L10-ordered FeAu
functional: PBEsol
self-consistent magnetic anisotropy field (PBEsol): 1.30 T
dimensionless magnetic hardness parameter from a self-consistent PBEsol calculation: 0.77
(BH)_max upper bound (PBEsol, self-consistent): 263 kJ/m³
magnetisation μ_0M calculated with the PBEsol functional: 1.15 T